Calculated properties

Cu₂GaInSe₄ (I4̄) / LDA+U / E_mix (ref. CuInSe₂ and CuGaSe₂, both I4̄2m): -4.913 meV/atom